Crystal; Space group; Case; Functional; Remark; Result
beta-MoSi2; P6422; -; hybrid DFT (HSE06); -; calculated direct gap Eg,dir 1.104 eV
ordered CuGa₀.₅Al₀.₅O₂; C2/m, no. 12; -; SevenNet-l3i5 (machine-learned potential); without LO-TO splitting; highest optical phonon frequency at Γ 722 1/cm
PbO; -; atomically thin sheet, +1.5% biaxial strain in its plane; DFT-PBE; without LO-TO splitting; highest optical phonon frequency at Γ 436 1/cm
příbramite (CuSbSe₂); Pnma, no. 62; +1.5% biaxial strain in the (001) plane; DFT-PBE; -; me* 0.34 m₀
LiSbTi₂S₆; R3, no. 146; +0.75% uniaxial strain along [0001]; DFT-PBE; -; mean lateral strain ε_lat -0.231 %
Hf₂Ti₂CN₃; R-3m, no. 166; +1.5% uniaxial strain along [0001]; SevenNet-l3i5 (machine-learned potential); -; "strain energy 2.532 meV atom⁻¹; uniaxial stress (tension positive) 4.953 GPa"
MoTaCSi; R3m; -; revTPSS; -; "density of states N(E) averaged over approximately EF ± 0.2 eV 0.786 states/eV per atom; mean carrier speed at the Fermi energy 3.778 10⁵ m/s"
ordered Ge₀.₄Si₀.₆; C2/m, no. 12; +1% biaxial strain in the (001) plane; GFN1-xTB (tight binding); -; volume per atom 23.1 Å3/atom